{"formula": "wurtzite GaN", "sg": "P63mc", "case": "Mn on Ga's site next to a vacancy of N, charge -1, spin 2, about C1 symmetry, nucleus: Ga with 3 N at 1.97 to 2.02 Å, 2.76 Å from the atom with the most spin", "xc": "PBEsol on HSE06 geometries", "remark": "may be spin-contaminated", "CQ(⁶⁹Ga) [MHz]": 12.3, "atomic spin population (Voronoi partitioning) [electrons]": -0.113}
{"formula": "β-Ga2O3", "sg": "C2/m", "case": "F on O's site next to Li on Ga's site, charge +1, spin 1, on the Ga site with 4 O at a mean 1.84 Å and the O site with 3 Ga at a mean 1.91 Å, about Cs symmetry, nucleus: Ga with 4 O at 1.82 to 1.89 Å, 1.89 Å from the atom with the most spin, mean of 2 alike", "xc": "r2SCAN on HSE06 geometries", "remark": "the sign means little, as η is near 1", "CQ(⁶⁹Ga) [MHz]": 20.9}